DFT results

| Formula | Space group | Case | Theory | Remark | Result |
|---|---|---|---|---|---|
| BeZnGe2As4 | I-42m | Al on Ge's site, in the growth that favours it most | r²SCAN with HSE06 band edges | - | formation energy at the VBM for charge state 0 0.40 eV; formation energy at the VBM for charge state -1 0.42 eV |
| ordered Hg0.5Zn0.5Se | Pna21 | point defect V_Se, at (0.1, 0.14, 0.61) on Wyckoff site 4a, growth optimized to form this defect | r²SCAN+rVV10 with HSE06 band edges | further charges may be stable | formation energy at the VBM for charge state +2 0.52 eV; formation energy at the VBM for charge state 0 1.47 eV |